First-principles data

diffusion of the pair of substitutional Ru and a vacancy on Al sites along the Σ3 (111)[1$\bar{1}$0] symmetric tilt grain boundary in CsCl-type RhAl
functional: r2SCAN
remark: not checked against measurements; the defect's lowest form includes an antisite, and might come apart; not relaxed in its magnetic state
segregation energy from the same defect in bulk RhAl (negative if bound): -1.27 eV